Calculated properties

At the DFT (r2SCAN) level, Ba3Sr3Hg2Si in P-62m shows an energy of formation of -0.37 eV/atom.
At the hybrid DFT (HSE06) level, Na5(HPO4)(PO4) in Cm shows a calculated band gap of 5.61 eV.
According to HSE06, on the structure from r²SCAN, of the electrons alone, at long wavelengths, Zn2SiO4 in R-3 has a refractive index in HSE06 of 1.680 and a birefringence in HSE06 of 0.029. In experiments on it, the refractive index is 1.72 and the size of the birefringence is 0.03 (willemite, at 589 nm).
According to a calculation of effective masses (r²SCAN on HSE06's structure, without spin-orbit coupling), Sr2AlSbO6 in I4/m has a mean hole mass of 1.59 mₑ, a density-of-states mass of the electrons of 0.35 mₑ, an electron mass in the lightest direction of 0.34 mₑ, an electron mass in the heaviest direction of 0.35 mₑ, an electrons' distance to the next band at their edge of 2.83 eV and a density-of-states mass of the holes of 4.17 mₑ.
At the PBEsol, on the structure from r²SCAN+rVV10, of the electrons alone level, thallium gallium telluride in I4/mcm shows a refractive index in PBEsol of 3.803 and a birefringence in PBEsol of 0.117.
According to hybrid DFT (HSE06), cubic double perovskite lead magnesium tungstate has a calculated band gap of 3.57 eV.
According to DFT (r2SCAN), CsV2SbO8 in P21/c has a volume of 16.4 Å³/atom.
At the DFT (r2SCAN) level, Mg2Pd5Hg2Cd intermetallic in P4/mmm shows a density of 10.92 g/cm³, an energy above competing phases of 38 meV/atom, a cohesive energy of 3.07 eV/atom and a states at Fermi level of 0.23 per eV per atom.
According to DFT (r2SCAN), rhodium monophosphide in Pnma has a density of 7.98 g/cm³, a cohesive energy of 5.10 eV/atom and a states at Fermi level of 0.408 per eV per atom.
At the DFT (r2SCAN) level, Li4BaCu3 intermetallic in P-62m shows a density of 3.45 g/cm³, a cohesive energy of 2.38 eV/atom and a states at Fermi level of 0.575 per eV per atom.
According to DFT (r2SCAN), tetragonal barium cyanamide has an energy of formation of -0.94 eV/atom. Measurements on BaCN2 (phase not stated) find a formation enthalpy of -63.6 kcal/mol (298 K).
According to a calculation of effective masses (r²SCAN on HSE06+D3's structure, without spin-orbit coupling), alpha-titanium nitride bromide in Pmmn has a holes' distance to the next band at their edge of 0.20 eV, an electrons' least distance to the next band, among the states near their edge of 1.29 eV and a holes' least distance to the next band, among the states near their edge of 0.14 eV.
According to an optimally tuned hybrid (PBE-based), K3Sn2O3Br in P-3m1 has a tuned share of exact exchange at short range of 36.8 % and a spread of the Wannier function that it's tuned on of 3.43 Å².
At the r²SCAN+rVV10 level, barium bismuth sulfide (Ba4BiS5) in I4/m shows a volume of 31.0 Å³/atom.
According to DFT (r2SCAN), tin chloride (SnCl3) in R-3 has an energy of formation of -1.09 eV/atom.
At the DFT (r2SCAN) level, Sc2TcZn intermetallic in Fm-3m shows a volume of 17.4 Å³/atom.
At the DFT (r2SCAN) level, potassium orthovanadate in P2_13 shows an electronic permittivity of 2.68, a lowest optical vibration of -56 cm⁻¹ and a highest vibration at Γ, with the longitudinal shift of 899 cm⁻¹.
According to DFT (r2SCAN), Rb3TaO4 in R3m has an energy of formation of -2.34 eV/atom.
According to r²SCAN+rVV10, AuPbBi intermetallic in I4mm has a volume of 25.9 Å³/atom.
According to DFT (r2SCAN), barium silver telluride (BaAg2Te2) in C2/m has a net moment of 0.00 μB/atom.
According to DFT (r2SCAN), Th3P4-type Tb3S4 has a density of 6.97 g/cm³, an energy above competing phases of 87 meV/atom and a states at Fermi level of 0.61 per eV per atom.
According to r²SCAN+rVV10 with independent particles and HSE06's gap, cesium gold telluride (CsAu3Te2) in P-3m1 has an electronic permittivity by independent particles of 7.12, a spread of the onset of absorption between polarisations of 0.01 eV, a limiting solar efficiency of a film 30 nm thick of 4.3 % and an absorption coefficient at 589 nm of 0.00 per μm.
According to PBEsol, fully quasi-harmonic, CaCuSb in P-62m has a mean linear thermal expansion at 300 K in the full quasi-harmonic approximation by PBEsol of 25.4 10⁻⁶/K.
According to DFT (r2SCAN), boron sulfide in Cm has a calculated Kane energy of the transition across the least direct gap of 0.17 eV.
At the at 0 K, PBEsol level, LaBi3O4S2 in Amm2 shows a largest clamped Pockels coefficient r of 6.59 pm/V, a largest clamped n³r of 181.7 pm/V and a largest clamped n³r over the permittivity along the field of 2.67 pm/V.
At the r²SCAN+rVV10 level, BaCa3Te4 in P63/mmc shows a density-of-states mass of the electrons of 1.18 mₑ, an electron mass in the lightest direction of 0.42 mₑ, an electron mass in the heaviest direction of 0.53 mₑ, an electrons' distance to the next band at their edge of 0.24 eV, a density-of-states mass of the holes of 0.55 mₑ and a hole mass in the lightest direction of 0.21 mₑ.
According to DFT (r2SCAN), calcium rhodium boride (Ca3Rh8B6) in Fmmm has a shear modulus of 95.5 GPa and a Young's modulus of 244 GPa.
According to DFT (r2SCAN), barium thorium manganese arsenide (Ba2ThMn2As4) in C2/m has a density-of-states mass of the electrons of 0.52 mₑ, an electron mass in the lightest direction of 0.25 mₑ, an electron mass in the heaviest direction of 1.88 mₑ, an electrons' distance to the next band at their edge of 0.86 eV, a density-of-states mass of the holes of 2.06 mₑ and a hole mass in the lightest direction of 0.46 mₑ.
At the r²SCAN+rVV10 level, K5(CN2)2(N3) in I4/mmm shows an energy of formation of -0.52 eV/atom.
According to r²SCAN+rVV10, silver gold telluride (AgAuTe) in C222 has a net moment of 0.00 μB/atom.
At the r²SCAN+rVV10 level, sodium radium fluoride (NaRaF3) in Pm-3m shows a calculated least direct gap of 7.22 eV.
At the r²SCAN, an upper bound level, LiBe2BS4 in Pmn2_1 shows a barrier to reversing the polarisation of 193.0 meV per atom.